Computed values

## HfSnK$_2$Se$_4$ (No. 10), +3.38% shear strain between [100] and [010]
DFT (PBEsol) results
energy relative to the unstrained cell: 3.028 meV/atom
shear stress: 1.050 GPa

## GaIr$_2$YCa (No. 44), +3% shear strain between [001] and [100]
PET-MAD-S 1.6 (machine-learned potential) results
energy relative to the unstrained cell: 2.255 meV/atom
shear stress: 1.225 GPa

## B1 ZnO, +1.8% shear strain between [110] and [001]
DFT-LDA results
energy relative to the unstrained cell: 0.857 meV/atom
shear stress: 1.639 GPa

## HgBe3S3Se (R3m), -2% uniaxial strain along [11-20]
vdW-DF2 results
energy relative to the unstrained cell: 2.210 meV/atom
uniaxial stress, positive in tension: -1.857 GPa

## V$_2$CaO$_6$ (No. 12), -4.5% biaxial strain in the (001) plane, other dimensions held
PET-MAD-S 1.6 (machine-learned potential) results
energy relative to the unstrained cell: 20.68 meV/atom
mean in-plane stress, positive in tension: -5.494 GPa

## cubic diamond (C), -1.5% uniaxial strain along [110]
AIREBO (force field) results
energy relative to the unstrained cell: 5.465 meV/atom
uniaxial stress, positive in tension: -21.00 GPa

## ZnFr$_2$F$_5$ (No. 123), -1% uniaxial strain along [110]
DFT (PBEsol) results
energy relative to the unstrained cell: 0.126 meV/atom
uniaxial stress, positive in tension: -0.208 GPa

## PtSrO$_3$ (No. 74), -1% biaxial strain in the (100) plane
r2SCAN meta-GGA results
energy relative to the unstrained cell: 2.610 meV/atom
mean in-plane stress, positive in tension: -3.378 GPa

## B19 PtMo, +1% uniaxial strain along [001]
MEAM (force field) results
energy relative to the unstrained cell: 1.138 meV/atom
uniaxial stress, positive in tension: 2.393 GPa

## SrO$_2$ (No. 63), -1% biaxial strain in the (001) plane
DFT (PBEsol) results
energy relative to the unstrained cell: 1.521 meV/atom
mean in-plane stress, positive in tension: -1.475 GPa

## ZnTe (P6422), +2.25% uniaxial strain along [0001]
PET-MAD-S 1.6 (machine-learned potential) results
energy relative to the unstrained cell: 2.988 meV/atom
uniaxial stress, positive in tension: 1.682 GPa

## GaAl2B2Sb5 (R3m), -0.5% uniaxial strain along [0001]
r2SCAN meta-GGA results
energy relative to the unstrained cell: 0.264 meV/atom
uniaxial stress, positive in tension: -0.691 GPa

## Al$_6$As$_5$Sb (No. 156), +1.5% biaxial strain in the (0001) plane
DFT (PBEsol) results
energy relative to the unstrained cell: 4.736 meV/atom
mean in-plane stress, positive in tension: 2.110 GPa

## Al$_3$Ti$_4$ (No. 191), +1.5% shear strain between [1-100] and [0001]
EAM (force field) results
remark: doubtful: it relaxed to a cell whose proportions differ from the given one's by over 8%
energy relative to the unstrained cell: 0.369 meV/atom
shear stress: 0.472 GPa

## tetragonal TiPbO$_3$ (No. 99), +1.5% shear strain between [110] and [001]
DFT (PBEsol) results
remark: doubtful: it relaxed to a cell whose proportions differ from the given one's by over 8%
energy relative to the unstrained cell: 0.488 meV/atom
shear stress: 0.822 GPa

## PdCo$_3$Ni$_2$ (No. 187), -0.5% biaxial strain in the (11-20) plane
PET-OMat-S (machine-learned potential) results
energy relative to the unstrained cell: 0.588 meV/atom
mean in-plane stress, positive in tension: -1.607 GPa